crystal, symmetry, theory, net spin moment [μB per atom]
Nb2CN, "R-3m, rhombohedral", r²SCAN, 0.00
LaPtAl, "Pbcm, orthorhombic", r²SCAN, 0.00
NaBO2, I-42d, r²SCAN, 0.00
SrMgGe, "Pnma, orthorhombic", HSE06, 0.00
AcSbP, P4/nmm, r²SCAN, 0.00
Li4SiS4, "P42/nmc, tetragonal", r²SCAN, 0.00
Mn3Rh4Sb3, "P-3m1, trigonal", r²SCAN+rVV10, 1.27
HfSb, "P213, cubic", r²SCAN, 0.00